Compound & Symmetry & Case & Functional & Remark & Result \\
\hline
Sn2Si4C5Ge & Cm & +2.25% shear strain between [010] and [100] & DFT-r2SCAN & - & E_strain 2.087 meV per atom; τ 2.171 GPa \\
Sn3PbSe2Te2 & I4/mmm & +3% (001) biaxial strain & optB88-vdW & - & E_strain 19.92 meV per atom; mean in-plane normal stress in the tension-positive convention 3.071 GPa \\
TaWMo2Se8 & Pmm2 & +1% (010) biaxial strain & PBE+D3(BJ) & - & E_strain 2.564 meV per atom; mean in-plane normal stress in the tension-positive convention 2.106 GPa \\
rock salt PbS & - & +0.5% (001) biaxial strain & DFT-PBE & - & E_strain 0.554 meV per atom; mean in-plane normal stress in the tension-positive convention 0.665 GPa \\
LaScTa2O8 & Cm & -0.75% (001) biaxial strain & DFT-PBEsol & - & E_strain 1.131 meV per atom; mean in-plane normal stress in the tension-positive convention -1.800 GPa \\
In2GaAlO6 & R3 & under +0.75% shear between [1-100] and [0001] & SevenNet-0 (machine-learned potential) & - & E_strain 0.112 meV per atom; τ 0.430 GPa \\
Mg3ZnO4 & Pm-3m & -0.8% biaxial strain in the (001) plane & SCAN & - & E_strain 1.403 meV per atom; mean in-plane normal stress in the tension-positive convention -2.813 GPa \\
MgSiAs2 & R-3m & +3% (0001) biaxial strain & MACE-MPA-0 (machine-learned potential) & - & E_strain 13.17 meV per atom; mean in-plane normal stress in the tension-positive convention 3.490 GPa \\
RuIn3 & P42/mnm & -3% uniaxial strain along [110] & SevenNet-l3i5 (machine-learned potential) & - & E_strain 6.044 meV per atom; uniaxial stress (tension positive) -2.782 GPa \\
Ta3SiC4 & P-43m & +3% [001] uniaxial strain & CHGNet 0.3.0 (machine-learned potential) & - & E_strain 2.201 meV per atom; uniaxial stress (tension positive) 2.035 GPa \\
perovskite RbMnF3 & Pm-3m & +1.6% (001) biaxial strain & CHGNet 0.3.0+D3(BJ) (machine-learned potential) & - & E_strain 3.043 meV per atom; mean in-plane normal stress in the tension-positive convention 1.860 GPa \\
CsPbCl2Br perovskite & P4/mmm & -2.4% (100) biaxial strain & PET-OMAD-S+D3(BJ) (machine-learned potential) & - & E_strain 9.507 meV per atom; mean in-plane normal stress in the tension-positive convention -1.890 GPa \\
Al2Ga4P3As3 & P1 & -3% uniaxial strain along [010], other dimensions held & PET-MAD-S 1.6+D3(BJ) (machine-learned potential) & - & E_strain 8.734 meV per atom; uniaxial stress (tension positive) -4.502 GPa \\
Mo2SSe3 & - & 2D form, isotropic in-plane strain of +0.75% & rSCAN & - & E_strain 1.386 meV per atom; average in-plane stress (tensile positive) 1.106 N/m \\
sphalerite (ZnS) & - & -1.5% (110) biaxial strain & PET-OMat-S (machine-learned potential) & - & E_strain 3.867 meV per atom; mean in-plane normal stress in the tension-positive convention -2.070 GPa \\
TiV3O8 & P2/m & -1.5% (001) biaxial strain & CHGNet 0.3.0 (machine-learned potential) & - & E_strain 2.552 meV per atom; mean in-plane normal stress in the tension-positive convention -2.679 GPa \\
PbSrTi2O6 & Fm-3m & uniaxially strained by +2% along [001], zero transverse strain & PET-MAD-S 1.6+D3(BJ) (machine-learned potential) & - & E_strain 4.503 meV per atom; uniaxial stress (tension positive) 5.853 GPa \\
Ti2SO & Imm2 & uniaxially strained by +2% along [100], zero transverse strain & DFT-PBEsol & - & E_strain 4.737 meV per atom; uniaxial stress (tension positive) 6.339 GPa \\
Co3NiSi8 & Cmmm & +1.5% uniaxial strain along [100] & GFN1-xTB (tight binding) & - & E_strain 1.149 meV per atom; uniaxial stress (tension positive) 1.701 GPa \\
zinc-blende AlP & F-43m & +2% biaxial strain in the (001) plane, other dimensions held & DFT-PBE & - & E_strain 9.226 meV per atom; mean in-plane normal stress in the tension-positive convention 3.352 GPa \\
Si5C3Ge2 & R3m & +1% biaxial strain in the (0001) plane & DFT-PBE & doubtful & E_strain 2.173 meV per atom \\
corundum-type Ga2O3 & - & +0.5% (0001) biaxial strain & GFN1-xTB (tight binding) & - & E_strain 0.484 meV per atom; mean in-plane normal stress in the tension-positive convention 1.468 GPa \\
CoAgAl2 & P4/mmm & -1.2% (001) biaxial strain & PET-OMat-S (machine-learned potential) & - & E_strain 0.504 meV per atom; mean in-plane normal stress in the tension-positive convention -0.837 GPa \\
HfO2 & P42/nmc & -2.4% (001) biaxial strain & DFT-PBEsol & doubtful & E_strain 25.43 meV per atom \\